Simulation summary

2-atom Au cluster on β-Si3N4(10-10) with 4.5 NH2 and 4.5 NH per nm², no reaction with the surface
functional: rev-vdW-DF2
remark: the same calculation in r2SCAN+rVV10 missed its lab check; may include a change of the surface itself
energy of the heaped or upright form less the flat-lying form: 0.70 eV

2-atom Pt cluster on θ-TaN(0001) with a full layer of NH in the sites of the next N, no reaction with the surface
functional: r²SCAN+rVV10
remark: this method missed its lab check; rests on an intact structure that is metastable against reacting with the surface; the program warned about an electronic state; the slab's magnetism may be an artefact; an idealized termination
energy of the heaped or upright form less the flat-lying form: -0.58 eV

tin cluster (n = 2) on a bare RuO2(110) substrate, no reaction with the surface
functional: PBEsol
remark: the same calculation in r2SCAN+rVV10 missed its lab check; the slab's magnetism may be an artefact
energy of the heaped or upright form less the flat-lying form: 3.14 eV

W_n cluster (n = 2) on silylated α-cristobalite SiO2(101) (OSiMe3 coverage 2.4 nm⁻², OH coverage 2.4 nm⁻²), no reaction with the surface
functional: PBEsol
remark: the same calculation in r2SCAN+rVV10 missed its lab check; may include a change of the surface itself; an atom lies within the surface; rests on an intact structure that is metastable against reacting with the surface
energy of the heaped or upright form less the flat-lying form: 0.04 eV

cluster of 4 Sb atoms on pristine, unpassivated wurtzite ZnO(10-10), no reaction with the surface
functional: rev-vdW-DF2
remark: the same calculation in r2SCAN+rVV10 missed its lab check; the flat form isn't level
energy of the heaped or upright form less the flat-lying form: 0.32 eV

Bi cluster with 6 atoms on a free-standing MoS2 single layer containing V_S at one in 16 top S sites, no reaction with the surface
functional: r²SCAN+rVV10
remark: this method missed its lab check; only one of the forms has an atom in the vacancy; the flat form isn't level
energy of the heaped or upright form less the flat-lying form: -3.27 eV

rhenium cluster (n = 3) on a bare GaN(10-10) substrate, no reaction with the surface
functional: r²SCAN+rVV10
remark: this method missed its lab check
energy of the heaped or upright form less the flat-lying form: 0.70 eV

a 6-atom Sb cluster on Rh(111), unreacted with the surface
functional: RPBE
remark: the same calculation in r2SCAN+rVV10 missed its lab check; a larger cell may hold a lower, longer shape
energy of the heaped or upright form less the flat-lying form: 4.35 eV

1T-PtSe2-monolayer-supported Re6 cluster, no reaction with the surface
functional: rev-vdW-DF2
remark: the same calculation in r2SCAN+rVV10 missed its lab check; rests on an intact structure that is metastable against reacting with the surface
energy of the heaped or upright form less the flat-lying form: -3.42 eV

a 4-atom Fe cluster on hydroxylated monoclinic HfO2(-111), with 2.3 terminal OH and 2.3 bridging OH per nm², unreacted with the surface
functional: HSE06+D3(BJ)//r²SCAN+rVV10
remark: the same calculation in r2SCAN+rVV10 missed its lab check
energy of the heaped or upright form less the flat-lying form: 0.53 eV

Nb_2 on Si(111) terminated with 1 ML CH3, counted as one CH3 per top Si atom, no reaction with the surface
functional: r²SCAN+rVV10
remark: this method missed its lab check; rests on an intact structure that is metastable against reacting with the surface
energy of the heaped or upright form less the flat-lying form: 0.17 eV

4-atom Ni cluster on the Pt(111) surface, no reaction with the surface
functional: RPBE
remark: the same calculation in r2SCAN+rVV10 missed its lab check
energy of the heaped or upright form less the flat-lying form: 0.52 eV

zinc cluster (n = 2) on a bare InP(110) substrate, no reaction with the surface
functional: PBEsol
remark: the same calculation in r2SCAN+rVV10 missed its lab check
energy of the heaped or upright form less the flat-lying form: 0.54 eV

adsorbed Sb4 cluster on fully H-capped 4H-SiC(0001) (one Si–H bond per top-layer Si), no reaction with the surface
functional: r²SCAN+rVV10
remark: this method missed its lab check
energy of the heaped or upright form less the flat-lying form: -1.71 eV

Mn_n (n = 4) on O-precovered Ru(0001) (¼ ML O in hcp hollows, 2×2 periodicity), no reaction with the surface
functional: r²SCAN+rVV10
remark: this method missed its lab check; a larger cell may hold a lower, longer shape; rests on an intact structure that is metastable against reacting with the surface; the slab's magnetism may be an artefact
energy of the heaped or upright form less the flat-lying form: 1.42 eV

adsorbed cobalt cluster of 4 atoms on clean α-MoO3(010), no reaction with the surface
functional: rev-vdW-DF2
remark: the same calculation in r2SCAN+rVV10 missed its lab check; may include a change of the surface itself; an atom lies within the surface; the flat form isn't level
energy of the heaped or upright form less the flat-lying form: 0.35 eV

tin cluster (n = 3) on a bare TiC(100) substrate, no reaction with the surface
functional: RPBE
remark: the same calculation in r2SCAN+rVV10 missed its lab check
energy of the heaped or upright form less the flat-lying form: 1.71 eV

a 4-atom Sn cluster on bare C54-TiSi2(001), unreacted with the surface
functional: r²SCAN+rVV10
remark: this method missed its lab check; the thin slab distorts; the surface is metastable, as it has a lower form
energy of the heaped or upright form less the flat-lying form: 1.38 eV

Au_4 on clean rutile TiO2(110), no reaction with the surface
functional: HSE06+D3(BJ)//r²SCAN+rVV10
remark: the same calculation in r2SCAN+rVV10 missed its lab check; depends on the slab's thickness
energy of the heaped or upright form less the flat-lying form: 0.56 eV

Zn5 cluster adsorbed on monolayer WS2, no reaction with the surface
functional: PBEsol
remark: the same calculation in r2SCAN+rVV10 missed its lab check; a larger cell may hold a lower, longer shape
energy of the heaped or upright form less the flat-lying form: 0.05 eV

Zn5 cluster adsorbed on monolayer MoSe2, no reaction with the surface
functional: r²SCAN+rVV10
remark: this method missed its lab check; a larger cell may hold a lower, longer shape
energy of the heaped or upright form less the flat-lying form: 0.09 eV

Al3 cluster adsorbed on monolayer MoTe2, no reaction with the surface
functional: r²SCAN+rVV10
remark: this method missed its lab check; the program warned about an electronic state; the heaped form may be barely stable, or a saddle
energy of the heaped or upright form less the flat-lying form: 0.39 eV

4-atom Bi cluster on clean beta-phase Mo2N(001), no reaction with the surface
functional: r²SCAN+rVV10
remark: this method missed its lab check; the slab's magnetism may be an artefact; the heaped form may be barely stable, or a saddle
energy of the heaped or upright form less the flat-lying form: 3.29 eV

adsorbed ruthenium cluster of 3 atoms on clean monoclinic WO3(001), no reaction with the surface
functional: rev-vdW-DF2
remark: the same calculation in r2SCAN+rVV10 missed its lab check; an atom lies within the surface
energy of the heaped or upright form less the flat-lying form: 0.63 eV